| Formula | Case | Theory | Si-H distance of the newly formed bond in the product [angstrom] |
|---|---|---|---|
| Si(100) 2×1 with both atoms of every dimer bearing one F | etch step (*Si)2(*SiF)SiF + H(g) → (*Si)(*SiF)SiHF + *Si• (H• breaking the Si-Si back bond), 1.18 nm² cell | r²SCAN+rVV10 | 1.48 |